Computed values

Ga at the Σ5 (310)[001] symmetric tilt grain boundary in fcc Cu, one solute atom per 0.81 nm² by RPBE (remark: the same calculation in r2SCAN missed its lab check) → min E_seg vs. substitutional solute in bulk Cu (E_seg < 0: segregation favored) -0.17 eV